Calculated properties

Task: estimate the r2SCAN molecular dynamics result for the recoil ejection of Hf from the surface of hydroxylated monoclinic HfO2(-111), with 2.3 terminal OH and 2.3 bridging OH per nm² (kick along the outward normal to the Hf atom, which has 6 Hf-O bonds to the surface and lies 2.28 Å below the highest atom, 1.31 nm² cell at 0 K) (remark: not checked against measurements; it probably comes clear as an ion, and the cost of making it neutral is counted; may be off, as the trajectory didn't conserve energy well).
Answer: estimated outward kinetic energy of the ejected HfO₂(OH) after a recoil of 22.24 eV 0.58 eV